Simulation summary

* diamond cubic silicon, tellurium–platinum complex (TeSi–PtSi), net magnetization 0 μB (q = +2), 1 μB (q = +1): DD-r2SCAN (remark: such values missed their lab check) energy released on relaxing charge state +2 from the equilibrium geometry of charge state +1 to its own 0.13 eV, Huang–Rhys factor S for relaxation in charge state +2 from the geometry of charge state +1 7.5, effective harmonic phonon energy of the q = +2 potential energy curve in the +2/+1 configuration coordinate diagram 17 meV, energy released on relaxing charge state +1 from the equilibrium geometry of charge state +2 to its own 0.13 eV, Huang–Rhys factor S for relaxation in charge state +1 from the geometry of charge state +2 7.5, effective harmonic phonon energy of the q = +1 potential energy curve in the +2/+1 configuration coordinate diagram 17 meV
* hexagonal AlN (P63mc) with C substituting for 6.25% of the Al atoms (3.0×10²¹ cm⁻³), dopants neutral and periodically arranged, cell fixed at undoped r2SCAN, Wyckoff site symmetry m, no SOC: TASK on r2SCAN geometries (remark: not checked against measurements) calculated centroid of the lowest majority-spin in-gap impurity band above the VBM 0.54 eV, calculated E_min(IB, majority spin) − E_VBM for the lowest in-gap impurity band 0.19 eV, calculated top of the lowest impurity band in the majority-spin channel in the band gap, measured from the valence band maximum 0.72 eV, occupancy of the lowest majority-spin impurity band in the band gap 100 %, fraction on C of the lowest majority-spin impurity band in the gap 2 %, C-neighbor weight of the lowest impurity band in the majority-spin gap 66 %